Simulation summary

| Formula | Symmetry | System | Method | Work function [eV] |
|---|---|---|---|---|
| lanthanum tin germanide (La5Sn2Ge) | Pbam | (0 1 0) surface, 19.0 Å film | mBEEF | 2.69 |
| In2AlN2P | Imm2 | (010) surface, 7.5 Å film | mBEEF | 4.18 |
| tin telluride (SnTe5) | P2/m | (1 0 0) surface, 11.0 Å film | r2SCAN+D3(BJ)-ATM | 5.26 |
| YMn4Si2 | Cmmm | (110) surface, 14.7 Å film | r²SCAN | 5.03 |
| Rh2Ga2Ge | P-3m1 | (10-10) surface, 14.3 Å film | N12 | 4.19 |
| calcium iridium nickel phosphide (CaIrNiP2) | I-4m2 | (1 0 0) surface, 7.9 Å film | DFT-LDA | 4.19 |
| LaNiCuSi2 | I-4m2 | (100) surface, 6.1 Å film | HISS | 3.87 |
| zirconium niobium nitride (ZrNbN) | P4/nmm | (1 0 1) surface, 9.1 Å film | vdW-DF3-opt1 | 4.08 |
| barium oxide (Ba3O2) | I41md | (1 1 0) surface, 5.5 Å film | optB88-vdW | 0.98 |
| Y-Ir-Zn compound Y5IrZn4 | P4/mmm | (1 1 0) surface, 4.9 Å film | r2SCAN+SOC | 3.28 |
| Y5CS5 | C2/m | (1 0 0) surface, 5.7 Å film | HSE12 | 3.15 |
| Ca-Au-Al compound CaAuAl | P4/nmm | (1 0 0) surface, 10.7 Å film | HSE | 3.69 |
| V-Rh compound V4Rh5 | - | slab model of the (100) surface, about 8 Å thick ({110} on the underlying cubic axes), with Ru for the outermost Rh | GGA-PBEsol | 4.06 |
| HfZrN2 | P-6m2 | (11-20) surface, 6.3 Å film | r²SCAN | 3.92 |
| magnesium iridium platinum silicide (Mg4IrPtSi2) | P-6m2 | (11-20) surface, 10.5 Å film | rMS-RPBEl | 4.16 |
| Mo-Ir compound MoIr2 | - | slab model of the (001) surface, about 11 Å thick ({0001} on the underlying hexagonal axes), with Ni for the outermost Ir | vdW-DF2 | 4.39 |